Crystal & Symmetry & System & Functional & Remark & Formation energy E_f [eV] & measured \\
\hline
PtCuSn2 & P-6m2 & neutral Sn vacancy (next to 6 Pt), 32-atom cell, from the pure elements & PBE & doubtful: it includes the strain energy of another functional's geometry & 2.26 & - \\
MoSSe & P-6m2 & neutral S vacancy, 24-atom cell, from the pure elements & PBE+D3(BJ) & - & 3.54 & - \\
ZrHfCN & P4/mmm, #123 & neutral zirconium vacancy (VZr), 32-atom simulation cell, with respect to the elemental phases & PBEsol & - & 5.42 & - \\
rock salt zirconium nitride & Fm-3m, #225 & neutral carbon interstitial defect (C_{i}), 54-atom host supercell, Zr-rich regime & PET-OMat-S (machine-learned potential) & - & 4.09 & - \\
CaB3C3 & R3m, #160 & neutral hydrogen interstitial defect (H_{i}), 28-atom simulation cell, with respect to the elemental phases & PBEsol & - & 1.19 & - \\
NiPdGe & P4/nmm, #129 & neutral palladium antisite on the germanium site (PdGe), 24-atom simulation cell, with respect to the elemental phases & PBEsol & - & 2.42 & - \\
C15 Fe2Hf & - & neutral iron antisite on the hafnium site (FeHf), 24-atom host supercell, Hf-rich regime & r2SCAN & doubtful: it includes the strain energy of another functional's geometry & 1.19 & - \\
Li2TaNbO6 & R3 & neutral Ta-on-Li antisite (site 1 of 2), 40-atom cell, from the pure elements & SevenNet-0 (machine-learned potential) & - & 1.89 & - \\
Al4GaP5 & Cm, #8 & neutral phosphorus vacancy (VP) (site 2 of 5), 30-atom simulation cell, with respect to the elemental phases & MACE-MPA-0+D3(BJ) (machine-learned potential) & - & 2.98 & - \\
GeSi3 & P3m1, #156 & neutral silicon vacancy (VSi) (next to 3 Ge and 1 Si), Si-rich chemical potentials, 36 atoms per supercell, biaxial ε∥ = -1.5% in (0001) & PET-OMat-S (machine-learned potential) & - & 2.60 & - \\
NbMoTe4 & P-6m2, #187 & neutral tellurium antisite on the molybdenum site (TeMo), 24-atom simulation cell, with respect to the elemental phases & LDA & doubtful: it includes the strain energy of another functional's geometry & 3.35 & - \\
rock salt magnesium oxide & - & neutral oxygen vacancy (VO), 32-atom host supercell, Mg-rich regime & PBEsol & - & 1.25 & - \\
Ga3InTe2S2 & P3m1, #156 & neutral sulfur antisite on the tellurium site (STe) (site 1 of 2), 32-atom simulation cell, with respect to the elemental phases & MACE-MPA-0 (machine-learned potential) & doubtful: it includes the strain energy of another functional's geometry & -0.70 & - \\
lonsdaleite silicon & - & neutral monovacancy (VSi), 36-atom simulation cell, with respect to the elemental phases & LDA & doubtful: it includes the strain energy of another functional's geometry & 3.63 & Si (Fd-3m): vacancy formation energy 3.6 eV (error 0.2 eV) \\
lanthanum tritelluride & - & neutral tellurium vacancy (VTe) (4-fold site) in a sheet, 32-atom host supercell, Te-rich regime & r2SCAN & doubtful: it includes the strain energy of another functional's geometry & 0.52 & - \\
ZnAg4MgLi2 & R-3m, #166 & neutral magnesium antisite on the lithium site (MgLi), 32-atom simulation cell, with respect to the elemental phases & r2SCAN & doubtful: it includes the strain energy of another functional's geometry & -0.01 & - \\
wurtzite GaN & P63mc & neutral N vacancy, 36-atom cell, N-rich & PBE & doubtful: it includes the strain energy of another functional's geometry & 3.30 & - \\
GaBN2 & P3m1 & neutral N vacancy (next to 3 B and 1 Ga), 36-atom cell, from the pure elements & LDA & doubtful: it includes the strain energy of another functional's geometry & 4.50 & - \\
SnRbCsCl6 & F-43m, #216 & neutral tin vacancy (VSn), 36-atom simulation cell, with respect to the elemental phases & LDA & - & 7.82 & - \\
SnCa2PCl3 & P4/mmm, #123 & neutral chlorine vacancy (VCl) (next to 2 Ca and 2 Sn), 28-atom simulation cell, with respect to the elemental phases & PBE+D3(BJ) & - & 3.13 & - \\
Sc3InN4 & R-3m & neutral N vacancy (next to 3 In and 3 Sc), 32-atom cell, from the pure elements & RPBE & doubtful: it includes the strain energy of another functional's geometry & 1.49 & - \\
GeSi2N4 & Cc, #9 & neutral silicon antisite on the germanium site (SiGe), 28-atom simulation cell, with respect to the elemental phases & PBE & doubtful: it includes the strain energy of another functional's geometry & -2.87 & - \\
TiZr2HfO8 & C222, #21 & neutral hafnium antisite on the zirconium site (HfZr), 36-atom simulation cell, with respect to the elemental phases & r2SCAN+rVV10 & - & -0.21 & - \\
Sn4GeSi7 & Pm, #6 & neutral silicon vacancy (VSi) (site 5 of 7), 24-atom simulation cell, with respect to the elemental phases & AM05 & doubtful: it includes the strain energy of another functional's geometry & 1.60 & - \\
In2PSb & P3m1, #156 & neutral phosphorus antisite on the indium site (PIn) (next to 1 P and 3 Sb), 36-atom simulation cell, with respect to the elemental phases & PBE & - & 1.42 & - \\
rutile germanium dioxide & P42/mnm, #136 & neutral germanium vacancy (VGe), 24-atom host supercell, O-rich regime & MACE-MPA-0 (machine-learned potential) & - & 5.33 & - \\
YPtSb & F-43m & neutral Sb-on-Y antisite, 24-atom cell, from the pure elements & r2SCAN+SOC & - & 3.90 & - \\
Al2InN3 & P3m1, #156 & neutral nitrogen vacancy (VN) (site 3 of 6), 48-atom simulation cell, with respect to the elemental phases & r2SCAN & - & 1.77 & - \\
Mo3WS8 & P-6m2, #187 & neutral tungsten antisite on the molybdenum site (WMo) (site 1 of 2), 48-atom simulation cell, with respect to the elemental phases & PBEsol & doubtful: it includes the strain energy of another functional's geometry & 0.12 & - \\
alpha-titanium nitride iodide & Pmmn, #59 & neutral nitrogen vacancy (VN), 24-atom simulation cell, with respect to the elemental phases & MACE-MPA-0 (machine-learned potential) & doubtful: it includes the strain energy of another functional's geometry & 1.94 & - \\
InBP2 & P3m1 & neutral In-on-B antisite, 36-atom cell, from the pure elements & PET-OMat-S (machine-learned potential) & - & -0.74 & - \\
WMoSSe3 & Cm & neutral W-on-Mo antisite (next to 3 S and 3 Se), 24-atom cell, from the pure elements & PBE & doubtful: it includes the strain energy of another functional's geometry & 0.21 & - \\